Compound	Symmetry	System	Theory	Remark	DOS near E_F (about ±0.4 eV) [states/eV per atom]
Ge2Si9C	P3m1, No. 156	bismuth-on-germanium substitution (BiGe) (next to 3 C and 1 Si), on 1 of 6 sublattice sites	vdW-DF	doubtful: the average over energy may be far from the value at the Fermi level itself, and can even change the other way	0.097